Calculated properties

OH-terminated α-cristobalite SiO2(101) bearing 4.9 single Si–OH groups per square nanometer, surface O atom (bonded to H and Si, and to Ge of the adsorbate; donating an H bond to O; 0.3 Å below the adsorbate-free surface's top heavy atom) beside intact adsorbed GeH2, coverage 0.61 per nm²
functional: r²SCAN on r²SCAN+rVV10 geometries
remark: at best metastable, as a reacted form is lower
Bader charge of O (ground state): -1.46 e
Bader charge of O (with the core hole, counting its charge): -0.90 e

monoclinic ZrO2, As atom occupying an O lattice site (As_O), charge +1, on the O site with 3 Zr at 2.05 to 2.16 Å
functional: DFT (r2SCAN)
Bader charge of O (one atom 2.2 Å from the defect's centre): -1.27 e
Bader charge of Zr (mean over 2 atoms 2.4 Å from the defect's centre): 2.49 e
Bader charge of Zr (one atom 2.5 Å from the defect's centre): 2.58 e
Bader charge of O (one atom 2.7 Å from the defect's centre, the lower in value of 2 sorts there): -1.37 e
Bader charge of O (mean over 2 atoms 2.7 Å from the defect's centre, the higher in value of 2 sorts there): -1.30 e
Bader charge of O (one atom 2.8 Å from the defect's centre): -1.32 e

InGaZnO4 (P2/m), Li atom occupying a Zn lattice site (Li_Zn), Ga and Zn ordered in rows, charge -1
functional: DFT (r2SCAN)
Bader charge of O (mean over 4 atoms 2.0 Å from the defect's centre): -1.31 e
Bader charge of O (one atom 2.4 Å from the defect's centre): -1.31 e
Bader charge of Ga (mean over 2 atoms 3.1 Å from the defect's centre): 1.93 e
Bader charge of Zn (one atom 3.2 Å from the defect's centre): 1.34 e
Bader charge of Zn (mean over 2 atoms 3.3 Å from the defect's centre): 1.32 e
Bader charge of Ga (mean over 4 atoms 3.3 Å from the defect's centre): 1.92 e

monoclinic HfO2 (P21/c), interstitial H next to interstitial N, charge +2
functional: DFT (r2SCAN)
Bader charge of O (one atom 3.9 Å from the defect's centre): -1.33 e
Bader charge of O (one atom 4.2 Å from the defect's centre): -1.33 e